The band of the O-H stretch of OH bonded to Hf (the lower in wavenumber of 2 such; one mode per cell) at the reacting site after the step O-HfCl2(OH)* + H2O → O-HfCl(OH)2* + HCl (earlier: HfCl4 binds at O-H and loses Cl as HCl, then H2O replaces the grafted group's Cl with OH, releasing HCl) on α-cristobalite SiO2(101) with 4.9 single silanols per nm² (1.6 nm² cell) was studied in DFT-PBEsol (remark: such values missed their lab check in r2SCAN+rVV10; the product may have lower forms), where its harmonic frequency equals 3711 cm⁻¹.
Within rev-vdW-DF2, the band of the Si-C stretch of CH3 bonded to Si (one mode per cell) at the reacting site after the step SiHMe3 → SiMe3* + H* on bare ruthenium (0001) substrate (in-plane cell area of 1.0 nm²) (remark: such values missed their lab check in r2SCAN+rVV10; the product may have lower forms) is found to have a harmonic frequency of 649 cm⁻¹.
Li on Ga's site next to Mg on Ga's site in wurtzite GaN in P63mc (charge -1, C1 but nearly Cs symmetry, local vibrational mode: the highest of 5, mostly of atoms other than the defect's Li, in a phonon gap) was studied in DFT (r2SCAN) (remark: its lab check passed, but had no case like this; a nearby empty level may soften the modes too much), where its harmonic vibrational frequency equals 483 cm⁻¹ and its harmonic wavenumber ν̃ of the ⁶Li-labeled defect (⁶Li replacing ⁷Li) equals 486 cm⁻¹.
The band of the scissor of NH2 bonded to two Hf (2 modes per cell) at the reacting site before the step N-H* + MoO2Cl2 → N-MoO2Cl* + HCl on aminated monoclinic HfO2(001) with 3.8 bridging NH2 and 3.8 bridging OH per square nanometre (in-plane cell area of 1.1 nm²) was studied in rev-vdW-DF2 (remark: such values missed their lab check in r2SCAN+rVV10), where its intensity-weighted average harmonic wavenumber equals 1519 cm⁻¹.